Computed values

crystal  space group  theory  result
YbPdCu₄  F4̄3m  DFT-r2SCAN  states at the Fermi level per eV per atom of its element (Yb 5d) 0.38; states at the Fermi level per eV per atom of its element (Yb 4f) 1.20; states at the Fermi level per eV per atom of its element (Pd 4d) 0.16; states at the Fermi level per eV per atom of its element (Cu 3d) 0.068
ZrTiGe  P4/nmm  DFT-r2SCAN  shear modulus 78.3 GPa; Young's modulus 197 GPa; Poisson ratio 0.25; density 6.43 g/cm³; hydrostatic bulk modulus 133 GPa; universal anisotropy index 1.2